clean (110)-oriented InAs surface, Cl atom (in Cl3Hf; bonded to Hf; Cl-Hf 2.29 Å) of the adsorbed product of the step HfCl4 → HfCl3* + Cl*, adsorbed at a surface density of 0.64 × 10¹⁴ per cm² / PBEsol ΔSCF on r2SCAN+rVV10 geometries (remark: not checked against measurements; the product may have lower forms) / EB(Cl 2p3/2) − EB(Cl 2p3/2, Cl bonded to Hf in HfCl₄ gas): -1.67 eV
C-site N near the boundary between SiO₂ and polar-face 4H-SiC, SiC side of interface 1 between Si-face 4H-SiC(0001) and SiO₂, depth 1.5 Å, site with bonds to 4 Si / HSE06 (remark: one site in one model) / net spin moment of the cell at charge +1: 0.00 μB / closest-neighbor bond length of the N atom, to Si, charge state +1: 1.883 Å / IAO partial charge on N (charge state +1): -0.93 e
β-Si₃N₄(101̄0) surface terminated with 4.5 NH₂ and 4.5 NH per nm², band of the antisymmetric N-H stretch of NH2 bonded to Si (one mode per cell) at the reacting site after the step N-H* + Hf(NMe2)4 → N-Hf(NMe2)3* + HNMe2, 1.3 nm² surface cell / PBEsol (remark: not checked against measurements; the product may have lower forms; rough, from few k-points) / absolute IR intensity A per cell (E ∥ surface, both directions summed): 53 km/mol
nitrogen dangling bond with two Si neighbours and one Ga neighbour plus an added F atom, near the interface of Si₃N₄ grown on the polar faces of GaN, Ga-face (0001) GaN/a-Si₃N₄ interface 1, 1.3 Å into the Si₃N₄ / HISS (remark: one site in one model; the site was built around H, so may be tight; a lower structure may be missing; the passivant doesn't stay bonded at the defect; the defect moves or rebonds away from this site; not checked against measurements) / F binding energy at fixed charge state q = -1 (free-atom reference, positive = bound): 2.10 eV / Eb vs. free F atom (EF = Ev + Eg/2 in GaN, > 0 if bound): 2.48 eV / F binding energy Eb (free-atom reference, positive if bound, EF at the GaN CBM): 4.51 eV
Cu in place of one Ti atom 3.8 Å below the Si/Ti-terminated Ti5Si3(0001) surface / rev-vdW-DF2 / height h of Cu above the top atoms of the bare surface: -3.79 Å / Cu off-centering distance: 0.06 Å / d_min(Cu–Si): 2.54 Å / d_min(Cu–Ti): 2.60 Å / Bader effective charge of Cu: -0.27 e / Δr_max (host atoms): 0.06 Å
amorphous SiO₂ film on a β-Ga₂O₃(2̄01) substrate, interstitial H (charge -1; 1.1 Å into the β-Ga2O3 from the interface; nearest its centre are H at 0.0 Å, Ga at 1.6 Å and Ga at 2.1 Å) in a stack / PBEsol on HSE06 geometries (remark: atoms' shifts narrowly missed their lab check; one small model of the interface; includes a wider rearrangement of the stack; a lower structure may be missing) / initial-state O 1s core-electron binding energy shift (ΔCEBE) induced by the defect on one atom lying 3.2 Å from its centre, the lower in value of 2 classes at that radius: -0.30 eV / initial-state contribution to the defect-induced O 1s binding-energy shift ΔEB of an individual atom 3.2 Å from the defect center (algebraically higher of 2 distinct shifts at that distance): -0.18 eV / defect-induced initial-state Si 2p core-level shift for one atom 3.2 Å from the defect center: -0.61 eV
amorphous Ga-Zn oxide (Ga:Zn = 1:1), O atom (bonded to 2 Ga and 2 Zn; 3.53 Å from the defect) at interstitial H (charge -1; as H on metal; nearest metals Zn at 1.6 Å, Zn at 1.8 Å, Ga at 3.1 Å, Ga at 3.2 Å and Zn at 3.3 Å) / HSE06 on r2SCAN geometries (remark: such values missed their lab check; a learned potential made the glass; usually not the lowest form at this charge) / ¹⁷O quadrupolar coupling constant C_Q: 1.83 MHz
Rh(111) (clean), band of the C-O stretch of CO bonded to three Rh (one mode per cell) at the reacting site after the step Ni(CO)4 → Ni(CO)3* + CO*, 1.0 nm² surface cell / rev-vdW-DF2 (remark: such values missed their lab check in r2SCAN+rVV10; the product may have lower forms) / vibrational frequency in the harmonic approximation: 1724 cm⁻¹
monoclinic HfO2 in P21/c, F on O's site next to S on O's site, in its lowest form at each charge / HSE06 (remark: not checked against measurements) / trace of the relaxation volume tensor for q = +1, EF at the VBM: 4.2 Å3 / V_rel (q = +1, EF = CBM): 4.3 Å3 / sensitivity of the defect formation energy to biaxial tensile strain in the (001) plane, charge state +1, electron chemical potential at the VBM: -260 meV/% / dE^f/dε under [100] uniaxial tension, charge state +1, EF = EV: 6 meV/%
Ga-Zn-O in the amorphous phase (Ga:Zn at. ratio 5:1), Ga atom (bonded to 5 O; 3.80 Å from the defect) at interstitial H (charge +1; as a hydroxyl; nearest metals Ga at 2.4 Å, Ga at 2.4 Å, Ga at 2.8 Å, Ga at 3.0 Å and Ga at 3.1 Å) / HSE06 on r2SCAN geometries (remark: such values missed their lab check; a learned potential made the glass) / ⁷¹Ga quadrupolar coupling constant C_Q: -16.4 MHz
TiN(100) slab, bare before N was replaced by 2 O at 5.6 per nm², recoil ejection of TiO from the surface, outward-normal kick to the whole TiO group incl. shared ligands, 3 Ti-N, 2 Ti-O and 1 O-Ti bonds to the surface, Ti 1.77 Å below the highest atom, 0.71 nm² cell, 0 K, one trajectory, 13.95 eV recoil / r2SCAN molecular dynamics / potential energy gain after 75.96 fs: 7.35 eV / potential energy gain after 91.12 fs: 7.88 eV / potential energy gain after 107.36 fs: 7.85 eV / potential energy gain after 123.4 fs: 8.15 eV / potential energy gain after 142.74 fs: 9.23 eV / potential energy gain after 161.24 fs: 9.10 eV
the reaction 2 Ni(PF3)4(g) + 4 SiHCl3(g) → Ni2Si(s) + 3 SiCl4(g) + 8 PF3(g) + 2 H2(g) / CCSD(T) with measured sublimation enthalpies and rev-vdW-DF2's formation energy of the solid / ΔH(298 K) of reaction: 1.98 eV